formula, space group, system, theory, remark, result
Ru, P63/mmc, "randomly placed Pd atoms on Ru sites, 12.0 per 100 lattice sites", r2SCAN on PBEsol geometries, -, "g(EF), electronic density of states per atom at the Fermi level 0.81 states/(eV atom)"
CoSi (cobalt monosilicide), P2_13, "substrate-free layer, 0.62 nm thick, parallel to the (110) plane, 12 atomic planes, Si termination top and bottom (termination plane 0.58 Å above the next Co/Si plane), top face covered by 3.7 F/nm² in an ordered layer", r2SCAN, "magnetic here, unlike the bulk, perhaps spuriously; functionals differ widely on its moments", N(EF) per atom of the conductor 0.0942 states/(eV atom)
Al3Pd2, P-3m1, "substrate-free layer, 0.21 nm thick, parallel to the (11-20) plane, thickness of 1 atomic plane", PBEsol on rescaled r2SCAN geometries, -, "g(EF), electronic density of states per atom at the Fermi level 0.646 states/(eV atom)"
Ti (titanium), P6_3/mmc, "suspended 0.87 nm diameter [2-1-10]-oriented nanowire, 10 atoms per period", PBEsol on rescaled r2SCAN geometries, functionals differ widely on its moments, "g(EF), electronic density of states per atom at the Fermi level 1.41 states/(eV atom)"
Ta, Im-3m, "randomly placed Br atoms on Ta sites, 3.0 per 100 lattice sites", r2SCAN on PBEsol geometries, -, "g(EF), electronic density of states per atom at the Fermi level 1.1 states/(eV atom)"
TiN (titanium nitride), Fm-3m, "suspended 1.84 nm diameter [110]-oriented nanowire, Ti42N42 per period, 84 atoms in total", PBEsol on rescaled r2SCAN geometries, -, "g(EF), electronic density of states per atom at the Fermi level 0.419 states/(eV atom)"
CuAl2 (copper dialuminide), I4/mcm, "randomly distributed Co_Cu substitutional defects, concentration 36% on the copper sublattice, 11.9 per 100 sites overall", PBEsol, -, "g(EF), electronic density of states per atom at the Fermi level 0.43 states/(eV atom)"
Al3Ti (titanium trialuminide), I4/mmm, "substrate-free layer, 2.28 nm thick, parallel to the (112) plane, D0_22 structure, 10 atomic layers thick", PBEsol on rescaled r2SCAN geometries, functionals differ widely on its moments, "g(EF), electronic density of states per atom at the Fermi level 0.535 states/(eV atom)"